DFT results

crystal & case & functional & remark & result \\
\hline
hydrogenated amorphous silicon-carbon alloy (a-SiC:H) with 42 at.% H (model composition Si40C44H60) & reaction Si-C + H2S → Si-SH + H-C of one molecule with one Si-C bond, at one 1.9 Å bond picked for a low transition state, with the attacked Si bonded to 4 C, and the leaving C to 4 Si at angles of 84°, 104° and 136° to the bond, at the transition state & r2SCAN+rVV10 & the glass is a bond-switching model & Si–C distance (attacked atom to leaving atom) 2.55 Å; Si···S separation of the attacked centre and the guest molecule's S 2.85 Å; S(molecule)–H(transferred) distance 2.27 Å; distance d(C–H) between the leaving and transferred atoms 1.13 Å \\
low-k organosilicate glass (SiCOH) with a 1:3 CH3:Si ratio (Si30C10O55H30 supercell) & reaction Si-CH3 + HBr → Si-Br + CH4 of one molecule with one Si-CH3 bond, prior to cleavage of a single 1.84 Å Si–C bond chosen for a low-lying transition state, molecule next to it, target Si bearing 3 O and 1 C, departing C bearing 3 H and 1 Si at 111°, 111° and 111° to that bond & r2SCAN+rVV10 & the glass is a bond-switching model & Si–C distance (attacked atom to leaving atom) 1.83 Å; Si···Br separation of the attacked centre and the guest molecule's Br 4.15 Å; Br(molecule)–H(transferred) distance 1.45 Å; distance d(C–H) between the leaving and transferred atoms 3.95 Å \\
amorphous SiOCN with 11% H (modelled as Si40O40N18C10H14) & reaction Si-C + CH3OH → Si-OCH3 + H-C of one molecule with one Si-C bond, at one 1.98 Å bond picked for a low transition state and for a low product, with the attacked Si bonded to 2 O, 1 N and 1 C, and the leaving C to 2 H and 2 Si at angles of 97°, 109° and 140° to the bond, in the product & r2SCAN+rVV10 & the glass is a bond-switching model & Si–C distance (attacked atom to leaving atom) 3.59 Å; Si···O separation of the attacked centre and the guest molecule's O 1.61 Å; O(molecule)–H(transferred) distance 2.15 Å; distance d(C–H) between the leaving and transferred atoms 1.09 Å \\